First-principles data

Task: estimate the TASK result for an In vacancy close to the interface between Al2O3 and the cation-terminated (001) surface of In0.5Ga0.5As (3.3 Å into the In0.5Ga0.5As from interface 2, the lower cation-terminated (001) face of In0.5Ga0.5As against Al2O3, at a site bonded to 4 As) (remark: one site in one model; one charge is only metastable; the defect moves or rebonds away from this site; not converged with the cell's size; the same calculation in HSE06 missed its lab check).
Answer: ε(+3/+2) − E_VBM, In0.5Ga0.5As 0.91 eV